crystal, space group, system, theory, remark, result
GaTi3C2 MAX phase, -, dilute Cr solute, r2SCAN, -, enthalpy of dissolution per Cr atom 0.09 eV; Cr dissolution enthalpy under solute-saturated conditions 0.34 eV; change in crystal volume on incorporating a single chromium impurity -3.9 Å3
strontium lanthanum nitride (Sr2LaN2), R-3m, -, rev-vdW-DF2, -, formation energy from the elements -0.98 eV atom⁻¹
Nb2PtTe6, P-31m, (2-1-12) surface, r2SCAN+rVV10, perhaps lowered by a distortion, surface energy 0.20 J m-2
strontium ruthenium arsenide (SrRu2As2), I4/mmm, -, PBEsol, -, V/N 19.0 Å^3/atom
indium gallium selenide (InGa3Se4), P3m1, -, r2SCAN+rVV10, -, net magnetic moment μ 0.00 Bohr magnetons per atom
calcium gallium nitride (Ca7Ga3N2), Cmmm, (100) slab, r2SCAN, -, workfunction 2.74 eV
sodium silver fluoride (Na2AgF4), P21/c, (10-2) slab, the study of adsorption in HSE06 (starting from r2SCAN's structures), -, E_ads of CO (HSE06) -0.07 eV
Ca2NiIn8 intermetallic, P4/mmm, -, r2SCAN, -, formation energy from the elements -0.36 eV atom⁻¹
Sc2MgSe4 spinel(111) slab, -, -, r2SCAN, -, surface energy 0.72 J m-2
Ni5ZrO10B2, Pmc21, -, r2SCAN+U+rVV10, the magnetic order is undecided, net magnetic moment μ 0.11 Bohr magnetons per atom
cesium zinc scandium selenide (CsZnScSe3), Cmcm, (010) slab, "HSE06, as a correction to r2SCAN+rVV10", about 2.0 eV more on a face of like energy, ionization energy (HSE06) 3.00 eV; HSE06 electron affinity 0.40 eV
Sn7Ge16WO48, C2, -, r2SCAN, -, computed band gap 0.06 eV
Na16Rb8Sb8Se31S(110) slab, Cm, -, r2SCAN, -, surface energy 0.26 J m-2
Al2SeS2, I41md, -, G0W0@r2SCAN (with r2SCAN's spin-orbit coupling added), -, computed smallest direct gap from G0W0 with spin-orbit coupling 4.78 eV; computed G₀W₀+SOC gap difference E_g(direct) − E_g(fundamental) 0.10 eV
copper tantalum sulfide (CuTaS3), Pnma, "neutral Cu vacancy, Cu-rich conditions", r2SCAN, -, formation energy 1.57 eV
lanthanum molybdenum oxide (LaMoO4), C2/c, (021) slab, r2SCAN+U, -, surface energy 0.85 J m-2